First-principles data

| Crystal | Symmetry | System | Method | DOS within ~0.4 eV of EF [states/eV per atom] |
|---|---|---|---|---|
| NbTi2C3 | P-3m1 | neutral Ti vacancy, 24-atom cell | DFT (r2SCAN) | 0.281 |